- Nb₂Se₅ [C2/m]: r2SCAN+rVV10 V/N 22.9 Å³/atom
- La₃Y₂Si₅ [C2/m]: r²SCAN V/N 24.4 Å³/atom
- InSi [P-3m1]: r²SCAN V/N 23.8 Å³/atom
- Ti₅Mn₄ [P3̄m1]: r²SCAN V/N 14.8 Å³/atom